Computed values

| formula | symmetry | case | theory | result | experimental value |
|---|---|---|---|---|---|
| rock salt indium arsenide | - | uniaxially strained by -3% along [110] | DFT-r2SCAN | calculated density 6.948 g cm⁻³; average nearest-neighbor distance ⟨dNN⟩ 2.824 Å; shortest As nearest-neighbour distance 2.824 Å; longest As bond length in the first coordination shell 2.846 Å; average transverse strain 0.936 % | unstrained InAs (zincblende, F-43m): density 5.667 g/cm³ |
| ordered Ga₀.₅Al₀.₅P | Pmn2₁, no. 31 | - | DFT-r2SCAN | calculated density 3.225 g cm⁻³; average nearest-neighbor distance ⟨dNN⟩ 2.364 Å; unit-cell parameter a 3.855 Å; b lattice parameter 6.677 Å; unit-cell edge length c 6.348 Å; average P-site bond length (4 nearest neighbors) 2.367 Å | - |
| SnAs | P63/mmc | - | DFT-PBEsol | calculated density 6.780 g cm⁻³; average nearest-neighbor distance ⟨dNN⟩ 2.877 Å; unit-cell parameter a 3.959 Å; unit-cell edge length c 6.989 Å; average Sn-site bond length (6 nearest neighbors) 2.877 Å | - |
| germanium dioxide (GeO₂) | Ima2, no. 46 | - | DFT-HSE06 | calculated density 2.930 g cm⁻³; average nearest-neighbor distance ⟨dNN⟩ 1.733 Å; unit-cell parameter a 10.84 Å; unit-cell edge length c 5.165 Å; average Ge-site bond length (4 nearest neighbors) 1.739 Å | GeO2 (amorphous, vitreous): density 3.637 g/cm³ (298 K) |